Calculated properties

SrCaCuN (Cmcm) by vdW-DF3-opt1 -> volume per atom 20.5 Å³ per atom
Ba2Cu2Cd2S5 (C2/m, monoclinic), nickel replacing copper, 1 in every 6 substituted by Hartree-Fock -> total spin magnetic moment of the cell 1 Bohr magnetons, largest single-site spin moment (m_max) 0.979 Bohr magnetons
BaCaIrGa (R3m), (11-20) surface, 8.6 Å film by DFT-r2SCAN -> E_surf 0.63 J m-2
SrAu2ZnGa (F222, orthorhombic) by PET-OMat-S (machine-learned potential) -> volume per atom 22.3 Å³ per atom
RhPtSi (F-43m, cubic), aluminum replacing platinum, 1 in every 8 substituted by DFT (LDA) -> ΔE_sub 0.57 eV
CsCaBr3 (Cmcm, orthorhombic), (110) facet, film thickness 12.4 Å by DFT-PBEsol -> E_vac − E_CBM 2.17 eV
KTlCl4 (I4_1/a, tetragonal), (001) facet, film thickness 7.5 Å by HSE12s -> calculated minimum direct band gap 4.333 eV
wolframite-type InNbO4, lutetium replacing niobium, 1 in every 4 substituted by DFT-HSE06 -> a 4.819 angstrom, unit-cell parameter b 5.892 angstrom, unit-cell edge length c 5.290 angstrom, avg. dopant–NN distance (6 neighbors) 2.179 angstrom, change in cell volume per atom 4.204 %
VSnS3Se (Ima2) by PBEsol+DMFT -> maximum long-time d-shell magnetic moment in the paramagnetic phase 1.015 Bohr magnetons, maximum equal-time d-shell moment 1.962 Bohr magnetons
V7Cr (I4/mmm, tetragonal), (100) facet, film thickness 6.2 Å by vdW-DF-C09 -> work function 4.52 eV
Sc5Al3 (I4/mmm, tetragonal) by DFT-PBEsol -> lowest zone-center optical phonon frequency (negative if imaginary) 134.9 cm-1
SrPt2CuGa (I-4m2, tetragonal) by SevenNet-0 (machine-learned potential) -> incompressibility 95 GPa
TlCrC2O6 (R-3, rhombohedral), neutral missing carbon atom, 30-atom cell, μ_i = μ_i(pure element) by DFT-r2SCAN (remark: doubtful) -> ΔE_f 5.72 eV
CaCuAs (P6_3/mmc, hexagonal), tellurium replacing arsenic, 1 in every 8 substituted by DFT-r2SCAN -> a 4.169 angstrom, unit-cell edge length c 8.119 angstrom, avg. dopant–NN distance (3 neighbors) 2.556 angstrom, change in cell volume per atom 2.725 %
ordered GaP0.6As0.4 (Cm, monoclinic), (010) facet, film thickness 7.8 Å by MACE-MPA-0 (machine-learned potential) -> E_surf 0.65 J m-2
Hf2SSe3 (Pmn21), sheet, 1 layer by optB88-vdW (remark: doubtful) -> E_vac − E_CBM 5.20 eV